Computed values

crystal  symmetry  system  functional  remark  result  experiment
KLiSe  P4/nmm  -  DFT (r2SCAN)  -  high-frequency relative permittivity 3.72  -
trigonal BaCdLi$_{2}$P$_{2}$  P3m1, trigonal  -  DFT (r2SCAN)  -  formation enthalpy -0.88 eV/atom  -
rhombohedral Li$_{2}$N$_{2}$OTi$_{2}$  R3m, rhombohedral  -  DFT (r2SCAN)  -  formation enthalpy -1.80 eV/atom  -
tetragonal Ba$_{2}$ClF$_{4}$K  P4/mmm, tetragonal  -  DFT (r2SCAN)  -  mass per unit volume 3.79 g/cm3; energy relative to competing phases 167 meV atom⁻¹; cohesive energy of the solid 4.75 eV/atom  -
rhombohedral yttrium oxychloride  -  -  hybrid DFT (HSE06)  -  computed minimum vertical gap between the valence and conduction bands 6.30 eV  -
rhombohedral Cu$_{2}$GeSr  R-3m, rhombohedral  -  DFT (PBEsol)  -  atomic volume 19.9 Å³ per atom  -
tetragonal BaCsOs$_{4}$P$_{4}$  P4/mmm, tetragonal  -  DFT (r2SCAN)  -  magnetic moment per atom 0.00 μB per atom  -
cubic AgNa  Pm-3m, cubic  -  DFT (r2SCAN)  -  atomic volume 21.9 Å³ per atom  -
hexagonal AsKSn  P6$_{3}$mc, hexagonal  -  r2SCAN+rVV10  -  hot-electron energy loss rate due to polar optical phonons 0.195 eV/ps; hot-electron scattering time for polar LO-phonon emission 62.7 fs; hot-carrier effective mass for electrons 0.134 m₀; Fröhlich cooling rate of a hot hole 0.403 eV/ps; hot-hole mean free time for polar phonon emission 31.2 fs; m* of hot holes 0.513 m₀  -
tetragonal lead diselenide  I4/mcm, tetragonal  -  r2SCAN+rVV10  -  mass per unit volume 7.56 g/cm3; energy relative to competing phases 31 meV atom⁻¹; cohesive energy of the solid 3.25 eV/atom; electronic density of states at the Fermi level N(E$_{F}$) 0.01 per eV per atom  -
tetragonal Cl$_{8}$SnSr$_{3}$  I4/mmm, tetragonal  -  r2SCAN+rVV10  -  atomic volume 27.7 Å³ per atom  -
Ba2AgO3  Immm  -  DFT (r2SCAN)  -  computed VBM–CBM gap 0.00 eV  -
Ag2CdO(CO3)  Pmn21  -  r2SCAN+rVV10  -  magnetic moment per atom 0.00 μB per atom  -
hexagonal AlCe$_{3}$MgS$_{7}$  P6$_{3}$, hexagonal  -  DFT (r2SCAN)  -  R(58.4 nm) from TDDFT 4.7 %; R(30.4 nm) from TDDFT 0.61 %; TDDFT absorption depth at 58.4 nm 14.6 nm; TDDFT absorption depth at 30.4 nm 66.5 nm; α⁻¹(30.4 nm)/α⁻¹(58.4 nm) 4.6  -
LiCaSb  Pnma  -  r2SCAN+rVV10  -  mass per unit volume 3.86 g/cm3; energy relative to competing phases -89 meV atom⁻¹; cohesive energy of the solid 3.32 eV/atom  -
Cs2SrSb2O7  C2/c  -  DFT (r2SCAN)  -  atomic volume 20.6 Å³ per atom  -
O3-sodium titanium disulfide  -  -  DFT (r2SCAN)  -  smallest principal plasma frequency ħω_p 0.05 eV; integrated solar absorptance A$_{sol}$ of an optically flat surface 72 %; Q$_{LSP}$ (−ε′/ε″) at 633 nm 0.00; R at 633 nm 17 %; light transmittance τ$_{v}$ of a layer of thickness 10 nm under daylight illumination 82 %; absolute reflectance anisotropy between polarizations at 633 nm 5 points  -
CsTaWN4  P63  temperature: 300  Boltzmann equation in r2SCAN  -  directionally averaged lattice thermal conductivity κ$_{L}$ at 300 K from the r2SCAN phonon BTE 1.43 W m⁻¹ K⁻¹  -
tetragonal LiO$_{3}$Sc$_{2}$  I4$_{1}$/amd, tetragonal  -  DFT (PBEsol)  -  formation enthalpy -3.08 eV/atom  -
A15 Nb$_{3}$Pt  -  -  PBEsol with the coupling to phonons  -  Sommerfeld constant γ 33.13 mJ/(mol K²)  -
tetragonal AgAl$_{8}$Cd  P4mm, tetragonal  -  linear response in r2SCAN  -  electron-phonon coupling constant λ 0.43  -
triclinic F$_{12}$HIr$_{2}$Na$_{5}$  P-1, triclinic  -  DFT (r2SCAN)  -  mass per unit volume 4.70 g/cm3; energy relative to competing phases 82 meV atom⁻¹; cohesive energy of the solid 3.90 eV/atom  -
orthorhombic lead(II) oxide  -  -  r2SCAN, of the electrons alone, at long wavelengths  -  RI 2.386; birefringence magnitude 0.209  refractive index 2.61 (massicot, at 589 nm), size of the birefringence 0.2 (massicot, at 671 nm, greatest minus least index, Li light)
monoclinic CrN$_{3}$Rb$_{3}$  C2/m, monoclinic  temperature: 300  Boltzmann equation in PET-OMat, on a structure that the potential relaxed and DFT didn't  -  orientationally averaged κ$_{ph}$ at T = 300 K from the BTE with MLIP force constants 0.77 W m⁻¹ K⁻¹; largest principal value of the lattice thermal conductivity tensor at 300 K (machine learning interatomic potential, phonon BTE) 1.02 W m⁻¹ K⁻¹; lowest directional lattice thermal conductivity at 300 K from the Boltzmann transport equation with a machine-learning interatomic potential 0.59 W m⁻¹ K⁻¹; κ$_{L}$,max/κ$_{L}$,min at 300 K (MLIP, BTE) 1.74; mean phonon thermal conductivity κ$_{ph}$ at 300 K for isotopically pure material (Boltzmann transport, machine-learned force field) 0.79 W m⁻¹ K⁻¹; mean relative phonon linewidth at 300 K (BTE, machine-learning potential) 4.8 %  -
orthorhombic Cl$_{3}$InSr  Cmc2$_{1}$, orthorhombic  -  r2SCAN+rVV10 with independent particles and HSE06's gap, where absorption reaches 1 per μm  by direct transitions alone, 0.38 eV above the indirect gap  photon energy at α = 1 × 10⁴ cm⁻¹ 4.30 eV  -
ZnIr2Se4  Fd-3m  -  r2SCAN+rVV10  without LO-TO splitting  highest phonon wavenumber at q = 0 (without LO–TO splitting) 254 cm⁻¹  -
Cs2SeCl6  Fm-3m  -  hybrid DFT (HSE06)  -  computed minimum vertical gap between the valence and conduction bands 3.50 eV  -
orthorhombic BN$_{2}$P  Pmn2$_{1}$, orthorhombic  temperature: 300, bands: hse06, carriers: holes, doping: 19  r2SCAN's bands fitted to HSE06's (with spin-orbit coupling)  -  SOC-included HSE06 gap of the input bands 2.47 eV  -
trigonal AsBa$_{3}$Ga$_{3}$O$_{14}$Si$_{2}$  P321, trigonal  -  r2SCAN, for one domain at 0 K  -  magnitude of the longitudinal piezoelectric coefficient d$_{33}$ along c 0.0 pC/N  -
LiAgMoO4  Imma  -  DFT (r2SCAN)  without LO-TO splitting  highest phonon wavenumber at q = 0 (without LO–TO splitting) 876 cm⁻¹  -
tetragonal Ag$_{2}$BaCuTe$_{3}$  P4/nmm, tetragonal  -  DFT (r2SCAN)  -  mass per unit volume 6.87 g/cm3; energy relative to competing phases 84 meV atom⁻¹; cohesive energy of the solid 3.24 eV/atom; electronic density of states at the Fermi level N(E$_{F}$) 0.09 per eV per atom  -
NaAgI2  P3m1  -  DFT (r2SCAN)  -  magnetic moment per atom 0.00 μB per atom  -